Computed values

trigonal BaMgBiH (P3m1), v_H[0] center, periodic cell with 32 atoms; r2SCANh; calculated energy gap between occupied and unoccupied states 0.972 eV; total magnetic moment per cell 1 μ_B; largest atomic spin magnetic moment 0.119 μ_B
TaRh6Pt5 (Cmmm), neutral Ta-on-Pt antisite (site 2 of 3), 36-atom cell, from the pure elements; DFT-r2SCAN; energy of formation -1.28 eV
tetragonal Pd₃Cu₂ (P4/mmm), (001) slab, 9.0 Å thick layer; optB88-vdW (remark: doubtful); density of states within about 0.2 eV of the Fermi energy 1.050 states/eV per atom
tetragonal CeSiO₄ (I4₁/amd), (110) slab, 4.9 Å thick layer; DFT-HSE06; calculated energy band gap 3.38 eV
MgSiO₃ perovskite, Bi_Mg center, 1/8 substitution; DFT-HSE06; cell length a 4.977 angstrom; unit-cell parameter b 6.970 angstrom; lattice parameter c 4.887 angstrom; mean dopant-site bond length (CN = 8) 2.450 angstrom; per-atom volume change ΔV/V0 4.855 %
hexagonal RbAuTe (P6₃/mmc), Ba_Rb center, 1/8 substitution; BEEF-vdW (remark: doubtful); substitution energy E_sub -0.77 eV
CsRbTl2I4 (P2/m), neutral Tl vacancy (site 2 of 2), 32-atom cell; r2SCAN+rVV10; total magnetic moment per cell 1 μ_B; largest atomic spin magnetic moment 0.104 μ_B
In4S5Br, sheet, middle pair; DFT-r2SCAN (remark: doubtful); ionization potential (IP) 4.59 eV